Calculated properties

HISS gives a V_S–Cl complex near the a-HfO2/1L-WS2 interface (distance to interface 1 = 1.5 Å, in 1L-WS2) (remark: one site in one model; one charge is only metastable; includes a wider rearrangement of the stack; its depth differs with its charge; the same calculation in HSE06 missed its lab check) a trap level E_t(-2/-3) measured from E_V of the WS2 monolayer of 2.16 eV.